DFT results

At the MVS level, the (010) surface plane of orthorhombic ScAlGe [Cmcm] (19.6 Å slab) shows a density of states N(E) averaged over approximately E_F ± 0.2 eV of 0.272 states/eV per atom.
At the rev-vdW-DF2 level, monoclinic Bi3Te4 [C2/m] shows a density of states N(E) averaged over approximately E_F ± 0.4 eV of 0.444 states/eV per atom.
At the MACE-MPA-0 (machine-learned potential) level, a neutral S vacancy (next to 2 Cd and 2 Zn) in Cd2ZnS2Se [R3] (48-atom cell, from the pure elements) shows a formation energy E_f of 2.51 eV.
According to PET-OMAD-S (machine-learned potential), Sc8AlInBi2N4 [Imm2] has a shear modulus (VRH average) of 61.12 GPa, a VRH-averaged elastic modulus E of 153.5 GPa, a highest zone-center phonon frequency of the computed cell of 476.0 cm⁻¹, a mixing enthalpy with respect to P-6m2 Sc4InBiN2 and P-6m2 Sc4AlBiN2 of 1.215 meV atom⁻¹, a Poisson's ratio (Voigt–Reuss–Hill average) of 0.256 and a polycrystalline longitudinal sound velocity of 5.550 km s⁻¹.
At the r2SCAN meta-GGA level, P substituting for Se (next to 1 Pb and 5 Sn) in PbSn3Se4 [Cmmm] (1 in 16) (remark: doubtful) shows an energy of substitution of 1.16 eV.
At the AM05 level, ScCu2Al [Fm-3m] shows a calculated band-gap energy of 0.00 eV.
At the PBEsol+D3(BJ) level, CsK4CuBi2 [R-3m] shows a volume per atom of 34.9 Å³/atom.
According to rVV10, hexagonal Y3MnAl3Si2 [P-62m] (remark: not the ground state) has a density of states N(E) averaged over approximately E_F ± 0.4 eV of 0.499 states/eV per atom, a spin polarization near E_F of -44.14 % and a maximum local spin moment of 1.951 μB.